Crystal & System & Functional & Remark & Result \\
\hline
XeF$_2$ on bare La$_2$O$_3$(0001) in its hexagonal polymorph & intact molecule, surface coverage 0.83 nm^-2 & HSE06-D3//r2SCAN+rVV10 & not checked against measurements; at best metastable, as a reacted form is lower in r2SCAN+rVV10 & adsorption energy (negative if bound) -0.59 eV \\
adsorbed CH$_3$ on RhAl(110) (mixed Al/Rh termination, Cl precoverage 4.0 nm⁻²) & slab cell with a surface area of 1.01 nm² & rev-vdW-DF2 & this method missed its lab check on clean surfaces & adsorption energy (negative if bound) -1.69 eV; change in adsorption energy from the clean surface (positive if weaker) 0.24 eV \\
Pt(PF$_3$)$_4$_ads on platinum (111) & - & optB88-vdW//rev-vdW-DF2 & the same calculation in rev-vdW-DF2 missed its lab check & adsorption energy (negative if bound) -0.80 eV; formation energy (against Pt(s), HF(g), PH3(g) and H2(g)) -8.58 eV \\
CoCp(CO)2 adsorbed on bare In0.5Ga0.5As(110) & coverage 0.69 per nm², intact & RPBE-D3//r2SCAN+rVV10 & the same calculation in r2SCAN+rVV10 missed its lab check; the alloy is an ordered stand-in & adsorption energy (negative if bound) -0.75 eV \\